Computed values

PET-OMAD-S+D3(BJ) (machine-learned potential) predicts that SiSeS [I212121] (remark: doubtful: it relaxed to a cell whose proportions differ from the given one's by over 8%) has an energy relative to the composition-weighted average of SiS2 and SiSe2 in their I-42d forms of 7.227 meV atom⁻¹.